* LiTaO2 (lithium tantalum oxide) (space group No. 160): HSE (remark: or more) least vertical distance from the holes' band to the next, near its edge, in HSE06 3.00 eV
* Pb2CdS3 (lead cadmium sulfide) (space group No. 164), carriers: both: HSE least vertical distance from the holes' band to the next, near its edge, in HSE06 1.56 eV, mean mass of the heavier carrier in HSE06 0.38 mₑ
* Li2Ca4SbAsO2 (space group P4/mmm), carriers: both: HSE least vertical distance from the holes' band to the next, near its edge, in HSE06 0.55 eV, mean mass of the heavier carrier in HSE06 0.24 mₑ
* TlSn2Br5 (space group I4/mcm), carriers: holes: HSE least vertical distance from the holes' band to the next, near its edge, in HSE06 0.05 eV
* SiC (silicon carbide) (space group No. 61), carriers: both: HSE least vertical distance from the holes' band to the next, near its edge, in HSE06 0.19 eV
* Mg2CdAs2 (magnesium cadmium arsenide) (space group No. 43), carriers: both: HSE least vertical distance from the holes' band to the next, near its edge, in HSE06 0.09 eV, greater of the two carriers' density-of-states masses in HSE06 0.58 mₑ
* ordered CdTe0.5S0.5 (space group No. 160), carriers: both: HSE least vertical distance from the holes' band to the next, near its edge, in HSE06 0.43 eV, mean mass of the heavier carrier in HSE06 0.31 mₑ